DFT results

| crystal | symmetry | case | method | remark | result |
|---|---|---|---|---|---|
| TiNb2Ru3 | P4/mmm | - | r2SCAN meta-GGA | - | density of states N(E) averaged over approximately EF ± 0.2 eV 0.948 states/eV per atom |
| Mg3RhAg2 | - | (101)-oriented film, about 9 Å thick (on the ordered crystal's own axes), with Au for the outermost Ag | GGA-PBEsol | - | theoretical E_gap 0.0 eV |
| Rh2CuAl3(101) surface | P4/mmm | 11.2 Å film | GGA-PBEsol | - | density of states N(E) averaged over approximately EF ± 0.2 eV 0.411 states/eV per atom |
| Mn2Au3Al | P4mm | Pt substitutional on Au (Pt_Au) (next to 4 Al, 1 Au and 5 Mn), 1 in 12 | r2SCAN meta-GGA | - | unit cell dimension a 3.409 Å; c lattice constant 8.446 Å; average distance from the impurity site to the 10 nearest atoms 2.762 Å; change in cell volume per atom -0.985 % |
| Zr2Ti3NbN6 | Pmm2 | - | HSE06 hybrid DFT | - | density of states N(E) averaged over approximately EF ± 0.4 eV 0.341 states/eV per atom |
| CdZn7Se2Te6 | Pmm2 | neutral vacancy on the Te sublattice (V_Te) (site 3 of 4), 32-atom cell | HSE06 hybrid DFT | - | theoretical largest energy gap near the Fermi level 1.370 eV; theoretical electronic gap between occupied and empty levels 1.370 eV |
| TaNb2CrN2(100) surface | P4/nmm | 6.1 Å film | MACE-MPA-0 (machine-learned potential) | - | surface energy γ 2.3 J m-2 |
| TaPt2 | I4/mmm | (001) surface, 16.8 Å film | PET-MAD-S 1.6 (machine-learned potential) | - | surface energy γ 2.3 J m-2 |
| baddeleyite-type TaNO | - | Mg substitutional on Ta (Mg_Ta), 1 in 8 | BEEF-vdW | - | total magnetic moment per cell 0.999 Bohr magnetons; largest local spin magnetic moment μ_spin 0.305 Bohr magnetons |
| ScFeSi(100) surface | P4/nmm | 11.7 Å film | GGA-PBEsol | - | density of states N(E) averaged over approximately EF ± 0.2 eV 0.902 states/eV per atom; spin polarisation near the Fermi level -21.60 %; largest local spin magnetic moment μ_spin 1.149 Bohr magnetons |
| TiP2O6F2 | P-3m1 | free-standing 2D crystal, 1 layer | HSE06+D3 | - | EA 4.9 eV |
| HfSnGe2O8(010) surface | Imm2 | 9.9 Å film | GGA-PBEsol | - | valence band maximum below the vacuum level 7.1 eV |
| Heusler DyPd2In(110) surface | - | 4.7 Å film | GAM | - | net magnetization 1.1 μB per atom |
| CoPt2Al4 | P2/m | - | GGA-PBEsol | - | atomic volume 14 Å^3/atom |
| InAlSe2 | R3m | neutral O interstitial defect (O_i), 28-atom cell | GGA-PBEsol | - | maximum displacement of a host atom from its unrelaxed position 2.136 Å |
| BaSrCa2Zr2Ti2O12 | R3m | - | SevenNet-l3i5 (machine-learned potential) | - | atomic volume 14 Å^3/atom |
| TiTaV2O6 | R3 | neutral Li interstitial, 40-atom cell | r2SCAN meta-GGA | - | maximum displacement of a host atom from its unrelaxed position 0.229 Å |
| AgCu5P | P4/mmm | neutral Ag-on-Cu antisite (Ag_Cu) (12-fold site), 28-atom cell | r2SCAN meta-GGA | - | average outward movement of the atoms coordinating the defect site 0.040 Å; maximum displacement of a host atom from its unrelaxed position 0.052 Å |
| Na3Ca3InP4 | P63mc | - | DFT-LDA | - | theoretical largest energy gap near the Fermi level 0.854 eV; theoretical electronic gap between occupied and empty levels 0.854 eV |
| Nb3MoRu(110) surface | Cmcm | 8.7 Å film | GGA-PBEsol | - | surface energy γ 2.9 J m-2 |
| MgY4In3 | - | (100) film, about 10 Å thick ({110} on the underlying cubic axes) | HSE06 hybrid DFT | - | theoretical E_gap 0.0 eV |
| Ca2Ni | Pnma | - | GGA-PBEsol | - | enthalpy of formation -0.1 eV per atom |
| Si2CN4 | Pc | vanadium substitutional on Si, 1 in 8 | r2SCAN meta-GGA | doubtful: two programs disagree under PBEsol | largest local spin magnetic moment μ_spin 0.967 Bohr magnetons |
| BaMgAg(100) surface | P4/nmm | 4.7 Å film | GGA-PBEsol | - | theoretical E_gap 0.0 eV |